- hexagonal La2O3, Au on the La site (Au_La): r²SCAN Bader charge of the Au atom (defect charge +4) 1.62 e, Bader charge of the Au atom (defect charge +3) 1.11 e, Bader charge of the Au atom (defect charge +2) 1.10 e, Bader charge of the Au atom (defect charge 0) 1.07 e, Bader charge of the Au atom (defect charge -2) 0.31 e, Bader charge of the Au atom (defect charge -4) -0.70 e